1. ordered ZnSe$_{0.5}$S$_{0.5}$ [P3m1, No. 156], (10$\bar{1}$0) surface, ZnSe termination above ZnS, from the bulk band edges: HSE06 ionization energy 6.45 eV